formula & symmetry & case & method & local spin population from Voronoi analysis [electrons] \\
\hline
diamond cubic Si & Fd-3m & Ga on Si's site next to Ga on Si's site, charge -1, spin 1/2, about D3d symmetry, nucleus: Ga with 3 Si at 2.38 Å and 1 Ga at 2.59 Å, part of the defect and with the most spin, mean of 2 alike & r²SCAN on HSE06 geometries & 0.235 \\